With HSE12s, we obtain for a neutral vacancy on the O sublattice (V_O) (next to 1 Fe) in Ba3FeBi2O9 in P-3m1, trigonal (30-atom cell) a net spin magnetization integrated over the cell of 8.002 μ_B and a maximum local spin moment of 4.194 μ_B.

With DFT-r2SCAN, we obtain for a neutral vacancy on the O sublattice (V_O) (site 2 of 4) in Ti3GeO8 in P-4m2, tetragonal (48-atom cell) (remark: doubtful) a net spin magnetization integrated over the cell of 0.439 μ_B and a maximum local spin moment of 0.033 μ_B.

Calculations on a two-dimensional crystal of AsP in C2/m, monoclinic (3 layers) with rVV10 yield a cleavage energy E_cl of 0.45 J m⁻².

Calculations on S substituting for N (site 4 of 4) in Ta2Nb4VN7 in P-6m2 (14.3% S) with WC yield a theoretical energy of the lowest unoccupied state relative to the highest occupied state of 0.000 eV.

With DFT-r2SCAN, we obtain for a neutral vacancy on the Sn sublattice (V_Sn) (next to 1 Ge and 3 Si) in Sn3Ge3Si10 in Cm, monoclinic (32-atom cell) a theoretical energy of the lowest unoccupied state relative to the highest occupied state of 0.000 eV.

Calculations on the (010) surface of Co4Pt3Ni in Immm (5.6 Å film) with DFT-HSE06 (remark: doubtful: the cells may be in different spin or electronic states, so their differences needn't come from the stated change) yield a DOS within ~0.2 eV of E_F of 0.298 states/eV per atom, an electron spin polarization in an energy window around E_F of -6.33 % and a maximum local spin moment of 2.483 μ_B.

With DD-RSH-CAM, we obtain for a Te dopant on an As site (Te_As) in Rb2NaAs in P63/mmc, hexagonal (1 in 8) a net spin magnetization integrated over the cell of 1 μ_B and a maximum local spin moment of 0.010 μ_B.

Calculations on a (100)-oriented surface of D1a TiCu4 (5.8 Å film) with EAM (force field) yield a surface energy σ of 1.77 J m⁻².

With DFT-HSE06, we obtain for an In dopant on a Mo site (In_Mo) in NbMoSi2C4 in P3m1, trigonal (1 in 4) (remark: doubtful: the average over energy may be far from the value at the Fermi level itself, and can even change the other way) a DOS within ~0.4 eV of E_F of 0.293 states/eV per atom.

With DFT-HSE06, we obtain for Ti2Rh2AsP in P-4m2, tetragonal a bulk elastic modulus of 188 GPa.

With DFT-r2SCAN, we obtain for a (110)-oriented surface of Hf3Ru2Ni in P4/mmm, tetragonal (11.3 Å film) a DOS within ~0.2 eV of E_F of 0.701 states/eV per atom.

With HISS, we obtain for C substituting for O (6-fold site) in BaZrO3 in I4/mcm (1 in 24) a theoretical widest gap in the density of states around E_F of 2.998 eV, a theoretical energy of the lowest unoccupied state relative to the highest occupied state of 2.998 eV, a net spin magnetization integrated over the cell of 2 μ_B and a maximum local spin moment of 1.206 μ_B. Measurements on undoped BaZrO3 (cubic perovskite, Pm-3m) find a band gap of 5.33 eV.

Calculations on a Zn dopant on an In site (Zn_In) in InAl4BAs6 in P3m1, trigonal (1 in 4) with r2SCAN+rVV10 (remark: doubtful: the moment doesn't fit the electron count, so bands are partly filled on this k-mesh) yield a net spin magnetization integrated over the cell of 0.556 μ_B and a maximum local spin moment of 0.044 μ_B.

With vdW-DF3-opt1, we obtain for ScAsTe in P4/nmm, tetragonal a DOS within ~0.4 eV of E_F of 0.322 states/eV per atom.

Calculations on a (001)-oriented surface of NiTa2O6 in P42/mnm, tetragonal (4.5 Å film) with DFT-PBEsol yield a surface energy σ of 2.91 J m⁻².

With AM05, we obtain for LaTiPO in P4/nmm a DOS within ~0.4 eV of E_F of 0.517 states/eV per atom.

With AM05, we obtain for a Ba dopant on a Cs site (Ba_Cs) (site 2 of 3) in Cs3KS2 in P-4m2, tetragonal (1 in 12) (remark: doubtful: it includes the strain energy of another functional's geometry) a ΔE_sub of 0.12 eV.

With DFT-HSE06, we obtain for AgCoF4 in P2/m, monoclinic (remark: doubtful) a theoretical widest gap in the density of states around E_F of 1.911 eV.

Calculations on an As dopant on a S site (As_S) (next to 2 Ac, 3 Na and 1 Y) in Na2AcYS4 in P2/m, monoclinic (1 in 16) with DFT-r2SCAN yield a theoretical widest gap in the density of states around E_F of 1.487 eV and a theoretical energy of the lowest unoccupied state relative to the highest occupied state of 0.234 eV.

With HISS, we obtain for a (11-20)-oriented surface of BaMg2Ag2Ga2 in R-3m, rhombohedral (11.3 Å film) (remark: doubtful: it includes the strain energy of another functional's geometry) a surface energy σ of 0.78 J m⁻².

Calculations on Mg2TeS in Cmmm, orthorhombic with SOGGA yield a volume per atom of 28.5 Å3/atom.

With DFT-r2SCAN, we obtain for a neutral Y vacancy in CsRbY2Se4 in P-6m2 (32-atom cell) (remark: doubtful) a net spin magnetization integrated over the cell of 1 μ_B.

With DFT-PBEsol, we obtain for Hf3FeRh2 in P4/mmm a bulk elastic modulus of 179 GPa.

With r2SCAN+D3(BJ), we obtain for a two-dimensional crystal of SbP in P-1, triclinic (4 layers) a DOS within ~0.2 eV of E_F of 0.148 states/eV per atom.